First-principles data

PET-MAD-S 1.6 (machine-learned potential) gives monoclinic GaAl3N3P in Cm ((010)-plane biaxial strain: -1.5%) a lowest Γ-point phonon frequency excluding acoustic modes (imaginary reported as negative) of 160.1 1/cm.